Computed values

[HSE06-D3(BJ)//r2SCAN+rVV10] a-Al2O3 with an OH site density of 7.2 sites/nm², reaction [CH3O3S]* + MoCl5 → Cl* + [CH3O3S]MoCl4 at a full inhibitor layer of methanesulfonic acid (bound by MeSO3H + OH* → CH3SO3* + H2O; 3.6 per nm²), less one molecule per cell,, slab cell with a surface area of 1.11 nm² (remark: not checked against measurements; from a constrained structure, not a true saddle; one patch of a glass that a learned potential made; the slab has a lower form): ΔE_TS (vs. separated reactants) = -0.22 eV, surface reaction barrier starting from the adsorbed state = 0.92 eV
[ωB97M-V//r2SCAN+rVV10] NH2/NH-terminated amorphous Si3N4 (4.3 NH2/nm², 4.3 NH/nm²), reaction Mo(cht)(CO)3 → Mo(cht)(CO)2* + CO (Mo(cht)(CO)3 = tricarbonyl(cycloheptatriene)molybdenum) at a full inhibitor layer of acetylacetone (enol) (bound by Hacac + NH2* → C5H7O2* + NH3; 3.4 per nm²), less one molecule per cell,, slab cell with a surface area of 1.16 nm² (remark: not checked against measurements; from a constrained structure, not a true saddle; its edge-sharing tetrahedra may be unusually reactive; one patch of a glass that a learned potential made; the slab has a lower form): ΔE_TS (vs. separated reactants) = 1.96 eV, surface reaction barrier starting from the adsorbed state = 2.82 eV, increase in TS energy caused by the inhibitor, relative to the uninhibited surface, each at its best site = 1.42 eV
[HSE06-D3(BJ)//r2SCAN+rVV10] a-SiO2 with an OH site density of 4.1 sites/nm², reaction [C2H2N3]* + HfCp(NMe2)3 → NMe2* + [C2H2N3]Hf(C5H5)(NMe2)2 (HfCp(NMe2)3 = (cyclopentadienyl)tris(dimethylamido)hafnium) at a full inhibitor layer of 1,2,4-triazole (bound by triazole + OH* → C2H2N3* + H2O; 3.4 per nm²), slab cell with a surface area of 1.45 nm² (remark: not checked against measurements; a higher saddle may lie on the way; an unconfirmed saddle; one patch of a glass that a learned potential made; the slab has a lower form): ΔE_TS (vs. separated reactants) = -0.49 eV, surface reaction barrier starting from the adsorbed state = 0.41 eV
[HSE06-D3(BJ)//r2SCAN+rVV10] Si(100)-(2×1), with one H on each dimer atom, reaction Si-H* + Hf(NMe2)4 → Si-Hf(NMe2)3* + HNMe2 (Hf(NMe2)4 = tetrakis(dimethylamido)hafnium) at a full inhibitor layer of butylphosphonic acid (bound by BuPO3H2 + H* → PC4H10O3* + H2; 5.1 per nm²), 1.18 nm² cell (remark: not checked against measurements; a surface atom is drawn up, over an unknown barrier; from a constrained structure, not a true saddle; its electronic state is in doubt; other bonds change too): ΔE_TS (vs. separated reactants) = 6.19 eV, surface reaction barrier starting from the adsorbed state = 6.86 eV
[rev-vdW-DF2//r2SCAN+rVV10] bare Ru(0001), reaction Hf(NMe2)4 → C8H23HfN4* + H* (by C-H scission; Hf(NMe2)4 = tetrakis(dimethylamido)hafnium) at a full inhibitor layer of iodoethane (bound by EtI → C2H4* + I* + ½ H2; 2.5 per nm²), 1.57 nm² cell (remark: not checked against measurements): ΔE_TS (vs. separated reactants) = 0.02 eV, surface reaction barrier starting from the adsorbed state = 0.83 eV, increase in TS energy caused by the inhibitor, relative to the uninhibited surface, each at its best site = 2.85 eV, final-state energy with products adsorbed, relative to reactants at infinite separation = -0.20 eV
[r2SCAN on r2SCAN+rVV10 geometries] amorphous SiCN:H with a hydrogen content of 39 at.% (simulation cell Si36N22C28H54), reaction Si-N + H2O → Si-OH + H-N of one molecule with one Si-N bond, one bond picked for low TS energy, r = 1.75 Å, attacked Si coordination: 1 H + 3 N, leaving N coordination: 3 Si (113°, 122° to the bond) (remark: barely checked against measurements; the glass is a bond-switching model; probably about 0.2 eV too low, to judge by coupled cluster on molecules; the highest of 2 saddles): relative TS energy ΔE_TS (w.r.t. the gas-phase reactant and guest-free glass) = 0.68 eV, ΔE‡ relative to the molecule's lowest minimum beside the bond = 0.90 eV
[r2SCAN+rVV10] bare TiN(100) slab, reaction [C5H7O2]* + Hf(NMe2)4 → NMe2* + [C5H7O2]Hf(NMe2)3* (Hf(NMe2)4 = tetrakis(dimethylamido)hafnium) at a full inhibitor layer of acetylacetone (enol) (bound by Hacac → C5H7O2* + ½ H2; 3.4 per nm²), less one molecule per cell,, slab cell with a surface area of 1.78 nm² (remark: not checked against measurements): ΔE_TS (vs. separated reactants) = 0.61 eV, surface reaction barrier starting from the adsorbed state = 1.41 eV
[r2SCAN+rVV10] a-Ta2O5 with an OH site density of 4.7 sites/nm², reaction [C2H3O2]H* + Ru(EtCp)2 → [C2H3O2]Ru(EtCp)* + EtCpH (Ru(EtCp)2 = bis(ethylcyclopentadienyl)ruthenium) at a full inhibitor layer of acetic acid (bound by AcOH + OH* → C2H3O2* + H2O; 3.9 per nm²), slab cell with a surface area of 1.27 nm² (remark: not checked against measurements; one patch of a glass that a learned potential made; the reference layer relaxed to a lower form; the slab has a lower form): ΔE_TS (vs. separated reactants) = 0.76 eV, surface reaction barrier starting from the adsorbed state = 1.60 eV, final-state energy with products adsorbed, relative to reactants at infinite separation = 0.19 eV, reaction energy from the separated reactants to the separated products = 0.99 eV
[PBE0-D3(BJ) on r2SCAN+rVV10 geometries] amorphous Si40O70 cell representing SiOₓ at x = 1.75, reaction Si-Si + HF → Si-F + H-Si of one molecule with one Si-Si bond, at one 2.35 Å bond picked for a low product, with the attacked Si bonded to 3 O and 1 Si, and the leaving Si to 3 O and 1 Si at angles of 106°, 111° and 113° to the bond (remark: barely checked against measurements; the glass is a bond-switching model; other bonds change too; probably about 0.2 eV too low, to judge by coupled cluster on molecules): relative TS energy ΔE_TS (w.r.t. the gas-phase reactant and guest-free glass) = 1.41 eV, ΔE‡ relative to the molecule's lowest minimum beside the bond = 1.81 eV
[ωB97M-V//r2SCAN+rVV10] amorphous HfO2 with 6.7 OH per nm², reaction O-H* + Hf(NEtMe)4 → O-Hf(NEtMe)3* + HNEtMe (Hf(NEtMe)4 = tetrakis(ethylmethylamido)hafnium) at a full inhibitor layer of (dimethylamino)trimethylsilane (bound by SiMe3(NMe2) + H* → SiC3H9* + C2H7N; 2.5 per nm²), less one molecule per cell,, 1.19 nm² cell (remark: not checked against measurements; one patch of a glass that a learned potential made; the top may be a constrained point on the way into the layer): ΔE_TS (vs. separated reactants) = -0.90 eV, increase in TS energy caused by the inhibitor, relative to the uninhibited surface, each at its best site = 1.35 eV
[HSE06-D3(BJ)//r2SCAN+rVV10] NH2/OH/NH-terminated amorphous Si2N2O (1.7, 3.4 and 3.4 groups/nm², respectively), reaction N-H* + Hf(NMe2)4 → N-Hf(NMe2)3* + HNMe2 (Hf(NMe2)4 = tetrakis(dimethylamido)hafnium), slab cell with a surface area of 1.18 nm² (remark: r2SCAN+rVV10 missed its lab check on barriers; its edge-sharing tetrahedra may be unusually reactive; one patch of a glass that a learned potential made; the saddle may be that of another motion; the slab has a lower form): ΔE_TS (vs. separated reactants) = -1.16 eV
[r2SCAN+rVV10] clean copper (111) surface, reaction Hf(NMe2)4 → Hf(NMe2)3* + NMe2* (Hf(NMe2)4 = tetrakis(dimethylamido)hafnium) at a full inhibitor layer of thiophene (bound by thiophene → C4H3S* + ½ H2; 4.7 per nm²), less one molecule per cell,, slab cell with a surface area of 1.48 nm² (remark: not checked against measurements; a surface atom is drawn up, over an unknown barrier; an unconfirmed saddle; the inhibitors move aside, over an unknown barrier): ΔE_TS (vs. separated reactants) = 1.21 eV, surface reaction barrier starting from the adsorbed state = 2.07 eV
[HSE06-D3(BJ)//r2SCAN+rVV10] a-MoO3 surface (4.1 OH nm⁻²) representing the native oxide of molybdenum, reaction O-[C6H11]* + MoCl5 → O-MoCl4* + [C6H11]Cl at a full inhibitor layer of 3-hexyne (bound by hexyne + H* → C6H11*; 2.7 per nm²), less one molecule per cell,, slab cell with a surface area of 1.46 nm² (remark: not checked against measurements; from a constrained structure, not a true saddle; one patch of a glass that a learned potential made): ΔE_TS (vs. separated reactants) = 1.12 eV, surface reaction barrier starting from the adsorbed state = 1.65 eV
[optB88-vdW//r2SCAN+rVV10] a-TiO2 with an OH site density of 4.1 sites/nm², reaction O-H* + HfCl4 → O-HfCl3* + HCl at a full inhibitor layer of butylphosphonic acid (bound by BuPO3H2 + OH* → PC4H10O3* + H2O; 3.4 per nm²), less one molecule per cell,, slab cell with a surface area of 1.46 nm² (remark: not checked against measurements; from a constrained structure, not a true saddle; one patch of a glass that a learned potential made; the products lie above the transition state; the reference layer relaxed to a lower form): ΔE_TS (vs. separated reactants) = 0.46 eV, increase in TS energy caused by the inhibitor, relative to the uninhibited surface, each at its best site = 1.85 eV
[rev-vdW-DF2//r2SCAN+rVV10] clean tungsten (110) surface, reaction HfCp(NMe2)3 → Hf(C5H5)(NMe2)2* + NMe2* (HfCp(NMe2)3 = (cyclopentadienyl)tris(dimethylamido)hafnium) at a full inhibitor layer of octylphosphonic acid (bound by OctPO3H2 → PC8H18O3* + ½ H2; 5.4 per nm²), slab cell with a surface area of 1.48 nm² (remark: not checked against measurements; a structure isn't fully relaxed; a surface atom is drawn up, over an unknown barrier; from a constrained structure, not a true saddle; its electronic state is in doubt): ΔE_TS (vs. separated reactants) = 13.58 eV, surface reaction barrier starting from the adsorbed state = 14.10 eV, increase in TS energy caused by the inhibitor, relative to the uninhibited surface, each at its best site = 15.96 eV
[rev-vdW-DF2 on r2SCAN+rVV10 geometries] hybrid organosilica glass (SiCOH) with CH2 substituted for one in four bridging oxygens (simulation cell Si32C16O48H32), reaction Si-O + H2O → Si-OH + H-O of one molecule with one Si-O bond, one site picked for a low-lying product, d(Si–O) = 1.62 Å, ∠Si–O–Si = 162°, attacked Si bound to 4 O, leaving O to 2 Si (remark: barely checked against measurements; the glass is a bond-switching model; probably about 0.2 eV too low, to judge by coupled cluster on molecules): relative TS energy ΔE_TS (w.r.t. the gas-phase reactant and guest-free glass) = 0.82 eV, ΔE‡ relative to the molecule's lowest minimum beside the bond = 1.12 eV
[r2SCAN+rVV10] amorphous MgAl2O4, reaction Mg-O + H2O → Mg-OH + H-O of one molecule with one Mg-O bond, at one 2.2 Å bond picked as typical, with the attacked Mg bonded to 5 O, and the leaving O to 2 Al and 2 Mg at angles of 90°, 95° and 106° to the bond (remark: barely checked against measurements; a learned potential made the glass; other bonds change too; probably about 0.2 eV too low, to judge by coupled cluster on molecules; the search is unsure in glasses with a metal): relative TS energy ΔE_TS (w.r.t. the gas-phase reactant and guest-free glass) = 1.13 eV, ΔE‡ relative to the molecule's lowest minimum beside the bond = 0.29 eV
[rev-vdW-DF2//r2SCAN+rVV10] clean molybdenum (110) surface, reaction MoO2Cl2 → MoO2Cl* + Cl* at a full inhibitor layer of N,N-dimethylaniline (bound by PhNMe2 → C8H10N* + ½ H2; 2.0 per nm²), less one molecule per cell,, slab cell with a surface area of 1.54 nm² (remark: not checked against measurements; a lower path may exist; its electronic state is in doubt; the top may be a constrained point on the way into the layer): ΔE_TS (vs. separated reactants) = -0.75 eV